Formula	Space group	Case	Theory	Remark	Result
antiperovskite Mg3NAs	Pm-3m	-	TASK	-	computed smallest direct gap 2.939 eV
Sr2AuP	Fm-3m	-	PBEsol+D3	-	formation energy -0.9 eV/atom
Mo2Cr3Fe	R-3m	-	OFR2	-	volume 12 Å³/atom
indium gallium fluoride InGaF6	R-3	-	PET-OMAD-S (machine-learned potential)	-	bulk modulus 24 GPa
magnesium zinc mercury oxide MgZnHgO3	P2/m	+1% strain applied along the [001] axis	r2SCAN meta-GGA	-	lowest optical phonon at the zone centre (negative if imaginary) 67.97 cm⁻¹; mean electronic relative permittivity 5.504; long-wavelength refractive index (mean over directions) 2.346
Zn2SSe	P6_3mc	-	DFT (PBEsol)	-	volume 21 Å³/atom
cesium hexafluoroiodate(V)	R-3	-2% (10-10) biaxial strain	GW (G₀W₀@HSE06)	-	computed band gap 7.3 eV
InSbTe3	P2_1/m	-	DFT (PBEsol)	-	bulk modulus 25 GPa
WZr3Se4Te4	P3m1	-	r²SCAN+rVV10	-	volume 27 Å³/atom
tantalum niobium molybdenum carbide Ta2NbMo3C3	P3m1	-	PET-OMat-S (machine-learned potential)	-	volume 13 Å³/atom
AlB2P2As	Imm2	-	SevenNet-0 (machine-learned potential)	-	bulk modulus 105 GPa
Zn2SbTe	Amm2	in the unit cell of Cu2SbTe	LDA+SOC	-	density of states within about 0.2 eV of the Fermi level 0.388 states/eV per atom; mean Fermi velocity 7.053 10⁵ m/s
Ir-Cu compound IrCu	P4/nmm	-	HSE06 hybrid DFT	doubtful: it includes the strain energy of another functional's geometry	formation energy 0.1 eV/atom
tin silicide SnSi2	I4_1/amd	-1.5% (001) biaxial strain	r2SCAN meta-GGA	-	lowest optical phonon at the zone centre (negative if imaginary) 71.56 cm⁻¹; mean lattice thermal conductivity at 300 K 47.26 W/(m K); lattice thermal conductivity across the c axis at 300 K 53.53 W/(m K); lattice thermal conductivity along the c axis at 300 K 34.71 W/(m K); mean lattice thermal conductivity at 300 K with a single isotope of each element 54.66 W/(m K)
Mo2Ta2S7Se	P3m1	-	rVV10	-	elastic constant C33 57.24 GPa; elastic constant C44 8.92 GPa; Poisson's ratio (Hill average) 0.278
HfGeSi2O8	Immm	-	MS0	-	hole mass (harmonic mean over directions) 1.564 m_e
ScTiN	P-6m2	on the lattice of ScZrN	HSE06 hybrid DFT	-	lowest optical phonon at the zone centre (negative if imaginary) 70.24 cm⁻¹
Sr-Ir-Zn compound SrIr2Zn	R-3m	-	SevenNet-l3i5 (machine-learned potential)	without LO-TO splitting	highest zone-center phonon frequency 259 cm-1
Ra2SeF2	I4/mmm	-	PET-MAD-S 1.6 (machine-learned potential)	without LO-TO splitting	highest zone-center phonon frequency 220 cm-1
Nb4C3N	Fmm2	-	rev-vdW-DF2	doubtful: it includes the strain energy of another functional's geometry	formation energy -0.5 eV/atom
MnLaSbO6	P312	-3% (10-10) biaxial strain	optB86b-vdW+U	-	largest spin moment on one atom 2.981 μB
V-Co compound V2Co3	I4/mmm	under 16 GPa pressure	r2SCAN meta-GGA	-	change in volume -6.242 %
cubic BaF2	Fm-3m	-3% biaxial strain in the (001) plane	DFT (PBEsol)	-	energy relative to the unstrained cell 11.98 meV/atom; mean in-plane stress, positive in tension -3.079 GPa
TiHfSe2Te2	P2/m	-2% strain applied along the [010] axis	HSE06+D3(BJ)	-	volume 24 Å³/atom